## cubic RuTe2, under an applied pressure of 3 GPa
PET-OMAD-S (machine-learned potential) results
Voigt–Reuss–Hill shear modulus: 76.19 GPa
Hill-averaged Young's modulus: 191.5 GPa
elastic modulus C11: 254.3 GPa
elastic modulus C12: 69.35 GPa
elastic modulus C44: 66.93 GPa
polycrystalline Poisson's ratio ν (Hill average): 0.256

## Ca2Ga4Se3S5 in No. 6
r2SCAN meta-GGA results
CBM effective mass: 0.45 mₑ

## YMn2Si2 in No. 69
r2SCAN+rVV10 results
total magnetic moment per atom: 0.88 Bohr magnetons per atom

## KAgN2S6 in No. 160
rev-vdW-DF2 results
remark: doubtful: it relaxed to a cell whose proportions differ from the given one's by over 8%
volume: 20.9 Å3/atom

## VO2F in No. 74
DFT (PBEsol) results
calculated Eg^dir: 0.327 eV

## HfMoSn2S8 in No. 12, under biaxial strain of +0.75% in the (010) plane
r2SCAN meta-GGA results
unit-cell parameter a: 12.71 Å
lattice parameter b: 7.386 Å
cell parameter along the c axis: 7.141 Å
ρ: 4.553 g/cm^3
mean distance to the closest neighbouring atom: 2.488 Å
shortest Sn–neighbor distance in the first coordination shell: 2.577 Å

## ordered Ge0.25Si0.75O2 in No. 10
r2SCAN meta-GGA results
B0: 296 GPa

## SrMgPd6 in No. 123
PET-MAD-S 1.6 (machine-learned potential) results
lowest zone-center optical phonon frequency (negative if imaginary): 57.20 cm⁻¹